First-principles data

| Formula | Space group | Case | Functional | Remark | Result | experiment |
|---|---|---|---|---|---|---|
| Fe3Zn | Fm-3m | - | r2SCAN | - | maximum local magnetic moment 2.89 μB; volume magnetization μ0M 1.90 T; abs(P(EF)) 18 %; ferromagnetic stabilization energy relative to the lowest competing magnetic order 124 meV per magnetic atom | - |
| La2TiTaO3N3 | Pc | - | TASK | - | excess of the minimum direct energy gap over Eg (DFT, TASK functional) 0.03 eV | - |
| AgFeS2 | I-42d | temperature: 300 | HSE06 | without scattering by spins | maximum directional lattice thermal conductivity κ_lat at T = 300 K (BTE with HSE06 force constants) 1.74 W/(m·K); isotopically pure mean κL at 300 K (HSE06, BTE) 1.65 W/(m·K); a-axis lattice thermal conductivity at 300 K (BTE, HSE06) 1.74 W/(m·K); κ_lat along the b axis at 300 K from the phonon Boltzmann equation in HSE06 1.74 W/(m·K); lattice part of the thermal conductivity parallel to c at 300 K (Boltzmann transport theory, HSE06 hybrid DFT) 1.46 W/(m·K) | - |
| ordered Sn0.5Ge0.5Te | P2/m | - | perturbation theory (r2SCAN) | - | ion-clamped dielectric constant passed to AMSET 16.7 | - |
| ordered Ga0.25Al0.75 | Pm-3m | - | r2SCAN | - | net spin moment 0.00 Bohr magnetons per atom | - |
| ZnGeO3 ilmenite | - | temperature: 300, grain: 20 | Boltzmann equation in r2SCAN | - | orientation-averaged phonon thermal conductivity at 300 K from r²SCAN Boltzmann transport calculations 9.88 W/(m·K); smallest principal value of the lattice thermal conductivity tensor at 300 K from the Boltzmann transport equation with r²SCAN 7.29 W/(m·K); ratio of maximum to minimum directional lattice thermal conductivity at 300 K from the Boltzmann transport equation with the r2SCAN functional 1.53; r2SCAN BTE mode-averaged phonon linewidth normalized by frequency at 300 K 1.76 %; wave-like tunneling fraction of the lattice thermal conductivity at 300 K from the Boltzmann transport equation with r2SCAN 3.70 %; mean phonon thermal conductivity κph at 300 K and 20 nm grain size calculated with the r2SCAN functional 3.9 W/(m·K) | - |
| rhombohedral Al4C3 | - | wavelength: 250, thickness: 2000, diameter: 50, bias: 3, gap: HSE06, bands: semilocal | HSE06, without spin-orbit coupling | - | calculated bandgap of the photodiode absorber 2.16 eV | - |
| TiV2O7 (titanium vanadium oxide) | Cc | - | r2SCAN+U+rVV10 | - | V/N 14.9 Å³ per atom | - |
| ScAlF6 (scandium aluminum fluoride) | R-3 | temperature: 300, grain: 20 | r2SCAN | - | lattice thermal conductivity κL in the c direction at 300 K from the phonon BTE with the r2SCAN functional 6.70 W/(m·K) | - |
| Ga12CdP12S | R3 | - | r2SCANh, of the electrons alone, at long wavelengths | - | index of refraction (n) 2.947; birefringence Δn 0.012 | - |
| Zn2Ti3O8 (zinc titanium oxide) | P-1 | (001) facet | r2SCAN | - | γ_surf 0.58 J/m^2 | - |
| brannerite V2CdO6 | - | temperature: 300 | Boltzmann equation in r2SCAN+U | - | average lattice thermal conductivity at 300 K from the Boltzmann transport equation with r2SCAN+U 4.37 W/(m·K); lattice thermal conductivity κl along the lowest-conductivity direction, calculated with r²SCAN+U at 300 K 2.73 W/(m·K); lattice thermal conductivity anisotropy κ_max/κ_min at 300 K (r2SCAN+U) 2.6; average frequency-normalised phonon broadening at 300 K at the r2SCAN+U level 3.1 %; proportion of κ_lat due to intermode phonon tunnelling at 300 K (Boltzmann transport, r²SCAN+U) 10.23 % | - |
| PbCN2 | R-3m | - | optB86b-vdW | - | mass per unit volume 5.93 g/cm3; E_compound − E_competing phases 115 meV/atom | PbCN2 (Pnma): density 6.8 g/cm³ |
| Pb2In2S5 (lead indium sulfide) | Cmcm | - | r2SCAN | - | net spin moment 0.00 Bohr magnetons per atom | - |
| Sr3LuBi3 intermetallic | R3c | - | AMSET without the carriers' screening of phonons (r2SCAN's bands fitted to HSE06's, with spin-orbit coupling) | - | polar optical phonon (POP) fraction of intrinsic electron scattering at 600 K 93 %; AMSET n-type PF_best/PF_worst at 600 K and the optimal doping for the best axis 5.5; AMSET power factor at 600 K and optimal electron doping along the most favourable axis 16.1 μW/(cm K²); σ (AMSET, ne = 10¹⁹ cm⁻³, T = 600 K) 24 S/cm; AMSET carrier mobility at an n-type doping level of 10¹⁹ cm⁻³ and T = 600 K 14 cm²/Vs | - |
| MoO3 (molybdenum oxide) | Pna21 | wavelength: 193 | HSE06 | - | real part of the complex refractive index at 193 nm from HSE06 bands 1.77; birefringence at 193 nm from the HSE06 band structure 0.904 | - |
| Sc4As3Te | P63/mmc | - | r2SCAN | - | E_f -1.58 eV atom⁻¹ | - |
| K3BSe3 | P63/m | - | r2SCAN | - | E_f -1.04 eV atom⁻¹ | - |
| ZrNb6 intermetallic | R-3 | (02-21) facet | r2SCAN | - | γ_surf 2.23 J/m^2 | - |
| LaSn3 intermetallic | Cmcm | - | LDA | - | net spin moment 0.00 Bohr magnetons per atom | - |
| Zr2Co2SnTe (zirconium cobalt tin telluride) | P-4m2 | temperature: 300 | Boltzmann equation in the hybrid HSE06 | - | mean phonon thermal conductivity at 300 K from Boltzmann transport with the HSE06 hybrid functional 21.77 W/(m·K); smallest eigenvalue of κ_lat (HSE06, phonon BTE, T = 300 K) 21.61 W/(m·K); κL,max/κL,min at 300 K (HSE06, BTE) 1.02; average phonon linewidth-to-frequency ratio at 300 K from the Boltzmann transport equation with HSE06 0.46 %; ratio of coherences' conductivity κC to total lattice thermal conductivity at 300 K (Boltzmann equation, HSE06) 0.85 % | - |
| La2BaGeTe2 | P-3m1 | - | HSE06 | - | maximum phonon frequency ω_max at Γ (HSE06, no NAC) 169 cm⁻¹; HSE06 IIR of the most intense line 1144 km/mol per formula unit; HSE06 total integrated infrared absorption intensity per unit volume 12.93 km/mol per Å³; HSE06 intensity of the strongest IR band as a share of the total IR intensity 41 % | - |
| chalcopyrite GaCuS2 | - | - | r2SCAN | - | mass per unit volume 4.41 g/cm3; E_compound − E_competing phases -68 meV/atom; cohesion energy 3.87 eV atom⁻¹ | density 4.35 g/cm³ (chalcopyrite) |
| Ra3GaN3 | P21/c | - | r2SCAN | - | E_f -0.44 eV atom⁻¹ | - |
| YF3 | P-3c1 | - | HSE06 | - | calculated Eg (direct) 10.02 eV | - |
| CsTeO2F | Cm | - | HSE06 | - | calculated VBM–CBM gap 3.21 eV | - |
| Zr3BSe2 | P63/mmc | (10-10) surface | r2SCAN | - | γ_surf 1.58 J/m^2 | - |
| DyScSb2 (dysprosium scandium antimonide) | R-3m | - | r2SCAN+rVV10 | - | mass per unit volume 6.88 g/cm3; E_compound − E_competing phases 8 meV/atom; total density of states (TDOS) at EF 0.13 per eV per atom | - |
| AlLi7Ge2P6 | P1 | - | r2SCANh | - | E_f -0.59 eV atom⁻¹ | - |
| ThSrAsP | R3m | - | r2SCAN | - | ion-clamped dielectric constant (r²SCAN) 11.00 | - |
| GdLu3O6 (gadolinium lutetium oxide) | Ibca | - | Boltzmann equation in r2SCAN | - | wave-like tunneling fraction of the lattice thermal conductivity at 300 K from the Boltzmann transport equation with r2SCAN 5.15 %; r2SCAN BTE mode-averaged phonon linewidth normalized by frequency at 300 K 1.43 % | - |
| V2Mo2O11 | C2/m | - | r2SCAN+U | - | E_f -1.98 eV atom⁻¹ | - |